With PET-MAD-S 1.6 (machine-learned potential), we obtain for CdCu2S4Si(100) surface (space group I-42m) (slab thickness = 5.4 Å) a surface energy γ of 0.83 J/m².

Calculations on a (001) slab of Au-Ag-In compound Au3Ag4In2 (space group C2/m) (slab thickness = 8.2 Å) with r2SCAN yield a surface energy γ of 1.01 J/m².

Calculations on a (100) slab of LaCuS2 (lanthanum copper sulfide) (space group Pnma) (slab thickness = 21.5 Å) with r2SCAN yield a surface energy γ of 0.55 J/m².

Calculations on a (010) slab of Ca4AgCuN2 (calcium silver copper nitride) (space group Amm2) (slab thickness = 3.5 Å) with HISS (remark: doubtful: it includes the strain energy of another functional's geometry) yield a surface energy γ of 0.86 J/m².

With HSE06, we obtain for a (001) slab of W-Pt compound WPt2 (space group Cmcm) (slab thickness = 9.0 Å) (remark: doubtful: it includes the strain energy of another functional's geometry) a surface energy γ of 2.20 J/m².

Calculations on a (010) slab of Li3TaO4 (lithium tantalum oxide) (space group C2/m) (slab thickness = 7.6 Å) with LDA (remark: doubtful: it includes the strain energy of another functional's geometry) yield a surface energy γ of 1.78 J/m².

Calculations on a (10-10) slab of PbCdSe2 (lead cadmium selenide) (space group P6_3mc) (slab thickness = 3.7 Å) with PET-OMat-S (machine-learned potential) yield a surface energy γ of 0.22 J/m².

Calculations on the (010) surface of Sc2CuGe2 (space group C2/m) (6.0 Å film) with PBEsol yield a surface energy γ of 1.72 J/m².

With PBEsol, we obtain for ordered Hf0.5Zr0.5N(010) surface (space group Pmmn) (slab thickness = 4.5 Å) a surface energy γ of 1.67 J/m².

Calculations on a (100) slab of CsYbI3 (cesium ytterbium iodide) (space group Pnma) (slab thickness = 8.6 Å) with MACE-MPA-0 (machine-learned potential) yield a surface energy γ of 0.16 J/m².

Calculations on a (100) slab of VCo2NiSi5 (vanadium cobalt nickel silicide) (space group Imm2) (slab thickness = 7.5 Å) with r2SCAN yield a surface energy γ of 2.00 J/m².

With HSE06, we obtain for a (110) slab of Fe-Co-Ga compound FeCo5Ga4 (space group P4/mmm) (slab thickness = 8.0 Å) (remark: doubtful: it includes the strain energy of another functional's geometry) a surface energy γ of 1.19 J/m².

With PBEsol, we obtain for the (100) surface of MgMnGe (space group P4/nmm) (9.6 Å film) a surface energy γ of 1.53 J/m².

With optPBE-vdW, we obtain for Cd3STe3Zn(11-20) surface (space group R3m) (slab thickness = 4.4 Å) (remark: doubtful: it includes the strain energy of another functional's geometry) a surface energy γ of 0.28 J/m².

Calculations on the (110) surface of AgCu4Zn5 (space group P4/mmm) (8.1 Å film) with PBEsol yield a surface energy γ of 1.36 J/m².

With PBEsol, we obtain for a (11-20) slab of Ba-Pt compound Ba2Pt (space group R-3m) (slab thickness = 13.5 Å) a surface energy γ of 0.56 J/m².

With MACE-MPA-0 (machine-learned potential), we obtain for the (010) surface of RbNa5As2 (space group Immm) (8.9 Å film) a surface energy γ of 0.22 J/m².

Calculations on a (100) slab of W-Pd compound WPd3 (space group I4/mmm) (slab thickness = 7.7 Å) with TM (remark: doubtful: it includes the strain energy of another functional's geometry) yield a surface energy γ of 2.65 J/m².

Calculations on a (110) slab of Hf6N5 (hafnium nitride) (space group C2/m) (slab thickness = 4.6 Å) with SOGGA (remark: doubtful: it includes the strain energy of another functional's geometry) yield a surface energy γ of 2.61 J/m².

With HSE06, we obtain for a (11-20) slab of Zn-Sn-Bi compound ZnSn2Bi (space group R3m) (slab thickness = 4.4 Å) (remark: doubtful: it includes the strain energy of another functional's geometry) a surface energy γ of 0.24 J/m².

Calculations on a (110) slab of CaY2Se4 (calcium yttrium selenide) (space group Imma) (slab thickness = 8.7 Å) with r2SCAN yield a surface energy γ of 0.45 J/m².

With HSE06, we obtain for a (11-20) slab of Ca-Ag-Zn-Ga compound Ca4Ag2ZnGa (space group R-3m) (slab thickness = 10.3 Å) (remark: doubtful: it includes the strain energy of another functional's geometry) a surface energy γ of 0.66 J/m².

Calculations on a (010) slab of Cs2PdAuO4 (cesium palladium gold oxide) (space group Amm2) (slab thickness = 10.4 Å) with HSE06 (remark: doubtful: it includes the strain energy of another functional's geometry) yield a surface energy γ of 0.14 J/m².

With PBEsol, we obtain for the (010) surface of Ag2CdSiSSe3 (space group Cm) (4.1 Å film) a surface energy γ of 0.36 J/m².